When In2B4N3Sb3 (space group P3m1) is calculated with r2SCAN+rVV10, the formation energy is 0.38 eV/atom.
We ran LDA on ordered SnS0.25Se1.75 (space group No. 156) (remark: doubtful: it includes the strain energy of another functional's geometry) and found that its formation energy is -0.17 eV/atom.